At the r2SCAN+rVV10 level, La$_{8}$As$_{3}$Te$_{4}$S (R-3m, rhombohedral) shows a N(E$_{F}$) including spin-orbit coupling of 0.40 per eV per atom. According to r²SCAN, Zr$_{4}$PtCu (Cmmm, orthorhombic) has a N(E$_{F}$) including spin-orbit coupling of 0.76 per eV per atom and an E$_{coh}$ with spin-orbit coupling of 5.68 eV/atom. According to r²SCAN, SrCaSn$_{4}$ (F-43m, cubic) has a N(E$_{F}$) including spin-orbit coupling of 0.21 per eV per atom. According to r²SCAN, HfPd2Pt5 (Fmmm) has a N(E$_{F}$) including spin-orbit coupling of 0.84 per eV per atom. According to r²SCAN, Mg3AgBi (P21/m) has a N(E$_{F}$) including spin-orbit coupling of 0.33 per eV per atom. At the r²SCAN level, Sr$_{2}$Au$_{3}$In$_{2}$ (Cmcm, orthorhombic) shows a N(E$_{F}$) including spin-orbit coupling of 0.42 per eV per atom. At the r2SCAN+rVV10 level, Sr2Pd3AuBi4 (P-4m2) shows a N(E$_{F}$) including spin-orbit coupling of 0.39 per eV per atom. According to r²SCAN, Ba2Zn3SnGe4 (P-4m2) has a N(E$_{F}$) including spin-orbit coupling of 0.20 per eV per atom. At the r²SCAN level, PtCuGa2 (P-1) shows a N(E$_{F}$) including spin-orbit coupling of 0.28 per eV per atom. According to r²SCAN, CsMg$_{4}$Pb$_{2}$ (R-3m, rhombohedral) has a N(E$_{F}$) including spin-orbit coupling of 0.31 per eV per atom. According to r²SCAN, Mg3Au2Al (Ibam) has a N(E$_{F}$) including spin-orbit coupling of 0.34 per eV per atom. According to r2SCAN+rVV10, cubic antiperovskite Sr$_{3}$SnO has a N(E$_{F}$) including spin-orbit coupling of 0.003 per eV per atom. At the r2SCAN+rVV10 level, Sr$_{3}$CaSb$_{2}$ (Ibam, orthorhombic) shows a N(E$_{F}$) including spin-orbit coupling of 0.10 per eV per atom. According to r²SCAN, Ta$_{3}$Ag (Cmmm, orthorhombic) has a N(E$_{F}$) including spin-orbit coupling of 0.77 per eV per atom. At the r²SCAN level, La2Ir3AuAs4 (P-4m2) shows a N(E$_{F}$) including spin-orbit coupling of 0.46 per eV per atom. According to r²SCAN, V$_{7}$Sn (I4/mmm, tetragonal) has a N(E$_{F}$) including spin-orbit coupling of 0.94 per eV per atom.